| Formula | Space group | Case | Method | Result |
|---|---|---|---|---|
| Cu3GeO2(PO4)2 | P2_1/m, No. 11 | at 300 K | r2SCAN | Γ_4ph as a percentage of Γ_total for heat-carrying phonons 15; tunnelling contribution as a percentage of thermal conductivity 16 |
| Sc2(CN2)3 | R-3c, No. 167 | at 300 K | r2SCAN | Γ_4ph as a percentage of Γ_total for heat-carrying phonons 7; tunnelling contribution as a percentage of thermal conductivity 5 |
| KCr(SO4)2 | P-3, No. 147 | at 300 K | r2SCAN+U | Γ_4ph as a percentage of Γ_total for heat-carrying phonons 17; tunnelling contribution as a percentage of thermal conductivity 11 |
| K3Ho(PO4)2 | P2_1/m, No. 11 | at 600 K | r2SCAN | Γ_4ph as a percentage of Γ_total for heat-carrying phonons 17; tunnelling contribution as a percentage of thermal conductivity 42 |
| GaP3O9 | P21/c | at 600 K | r2SCAN | Γ_4ph as a percentage of Γ_total for heat-carrying phonons 17; tunnelling contribution as a percentage of thermal conductivity 37 |
| BaZn2(BO3)2 | P2_12_12_1, No. 19 | at 300 K | r2SCAN | Γ_4ph as a percentage of Γ_total for heat-carrying phonons 15; tunnelling contribution as a percentage of thermal conductivity 33 |
| LiPr2(CN2)2F3 | C2/c, No. 15 | at 300 K | r2SCAN | Γ_4ph as a percentage of Γ_total for heat-carrying phonons 16 |
| BaZn(CN2)2 | Pbca, No. 61 | at 300 K | r2SCAN | Γ_4ph as a percentage of Γ_total for heat-carrying phonons 3; tunnelling contribution as a percentage of thermal conductivity 14 |
| Ag6GeO4(SO4) | I4_1/amd, No. 141 | at 300 K | r2SCAN | Γ_4ph as a percentage of Γ_total for heat-carrying phonons 12; tunnelling contribution as a percentage of thermal conductivity 31 |
| NZP-type CaTi4(PO4)6 | - | at 300 K | r2SCAN | Γ_4ph as a percentage of Γ_total for heat-carrying phonons 15; tunnelling contribution as a percentage of thermal conductivity 38 |
| SmCu3Fe4O12 | Im-3, No. 204 | at 600 K | r2SCAN+U | Γ_4ph as a percentage of Γ_total for heat-carrying phonons 9; tunnelling contribution as a percentage of thermal conductivity 18 |
| Sn3W(PO4)6 | R3, No. 146 | at 300 K | r2SCAN | Γ_4ph as a percentage of Γ_total for heat-carrying phonons 15; tunnelling contribution as a percentage of thermal conductivity 37 |
| NaBS2O8 | P2/c, No. 13 | at 300 K | r2SCAN | Γ_4ph as a percentage of Γ_total for heat-carrying phonons 16; tunnelling contribution as a percentage of thermal conductivity 19 |
| LiH2PO3 | Pna2_1, No. 33 | at 300 K | r2SCAN | Γ_4ph as a percentage of Γ_total for heat-carrying phonons 10; tunnelling contribution as a percentage of thermal conductivity 13 |
| RaPbSi2O6 | Cmcm, No. 63 | at 300 K | r2SCAN | Γ_4ph as a percentage of Γ_total for heat-carrying phonons 18; tunnelling contribution as a percentage of thermal conductivity 21 |
| MgMnP2O7 | C2, No. 5 | at 300 K | r2SCAN+U | Γ_4ph as a percentage of Γ_total for heat-carrying phonons 32; tunnelling contribution as a percentage of thermal conductivity 29 |
| NbP4O12 | C2/c, No. 15 | at 300 K | r2SCAN | Γ_4ph as a percentage of Γ_total for heat-carrying phonons 10; tunnelling contribution as a percentage of thermal conductivity 16 |
| Ta3W(PO4)6 | R3, No. 146 | at 300 K | r2SCAN+U | Γ_4ph as a percentage of Γ_total for heat-carrying phonons 4; tunnelling contribution as a percentage of thermal conductivity 23 |
| NbO(PO4) | Pna2_1, No. 33 | at 300 K | r2SCAN | Γ_4ph as a percentage of Γ_total for heat-carrying phonons 19 |
| K2Co(H2P2O7)2·2H2O | P-1, No. 2 | at 300 K | r2SCAN+U | Γ_4ph as a percentage of Γ_total for heat-carrying phonons 11; tunnelling contribution as a percentage of thermal conductivity 34 |
| Ba4Mg(CN2)4F2 | P2_1/c, No. 14 | at 300 K | r2SCAN | Γ_4ph as a percentage of Γ_total for heat-carrying phonons 7; tunnelling contribution as a percentage of thermal conductivity 26 |
| RbVO(PO4) | P212121 | at 300 K | r2SCAN+U | Γ_4ph as a percentage of Γ_total for heat-carrying phonons 7; tunnelling contribution as a percentage of thermal conductivity 18 |
| Ba2(C3O3N3)(OCN) | P-1, No. 2 | at 300 K | r2SCAN | Γ_4ph as a percentage of Γ_total for heat-carrying phonons 9; tunnelling contribution as a percentage of thermal conductivity 23 |
| Ba3La2(CO3)5F2 | C2/m | at 300 K | r2SCAN | Γ_4ph as a percentage of Γ_total for heat-carrying phonons 12 |